Computed values

ullmannite-type IrSbS / r2SCAN+rVV10 / bulk modulus B<sub>0</sub> 158 GPa
lithium tantalum selenide (LiTa<sub>4</sub>Se<sub>8</sub>) (#12) / r2SCAN+rVV10 / bulk modulus B<sub>0</sub> 53 GPa
cesium hafnium rhenium nitride (CsHfReN<sub>4</sub>) (#33) / r2SCAN+rVV10 / bulk modulus B<sub>0</sub> 26 GPa
Li12Ge2S5 (R-3m) / DFT-r2SCAN / bulk modulus B<sub>0</sub> 43 GPa
TiSb<sub>2</sub>O<sub>6</sub>(OH)<sub>2</sub> (#12) / r2SCAN+rVV10 / bulk modulus B<sub>0</sub> 110 GPa
Mg<sub>7</sub>Ge<sub>9</sub>O<sub>24</sub> (#146) / DFT-r2SCAN / bulk modulus B<sub>0</sub> 179 GPa
barium hafnium sulfide (Ba<sub>2</sub>HfS<sub>4</sub>) (#139) / r2SCAN+rVV10 / bulk modulus B<sub>0</sub> 64 GPa
LiNbFeSi (F-43m) / DFT-r2SCAN / bulk modulus B<sub>0</sub> 186 GPa
MgHf2TaN4 (P4/mmm) / DFT-r2SCAN / bulk modulus B<sub>0</sub> 276 GPa
potassium thallium lanthanum selenide (K<sub>3</sub>TlLa<sub>4</sub>Se<sub>8</sub>) (#166) / r2SCAN+rVV10 / bulk modulus B<sub>0</sub> 38 GPa
hafnium monosilicide (#63) / DFT-PBEsol / bulk modulus B<sub>0</sub> 162 GPa
barium tin sulfide (Ba<sub>2</sub>SnS<sub>4</sub>) (#14) / DFT-r2SCAN / bulk modulus B<sub>0</sub> 35 GPa
Ti<sub>2</sub>ClF<sub>7</sub> (#15) / DFT-r2SCAN / bulk modulus B<sub>0</sub> 22 GPa
LaLu(CN<sub>2</sub>)<sub>3</sub> (#161) / DFT-r2SCAN / bulk modulus B<sub>0</sub> 76 GPa
Li2NiZnSb2 (F-43m) / DFT-r2SCAN / bulk modulus B<sub>0</sub> 63 GPa
scandium carbide (Sc<sub>3</sub>C<sub>2</sub>) (#156) / DFT-r2SCAN / bulk modulus B<sub>0</sub> 98 GPa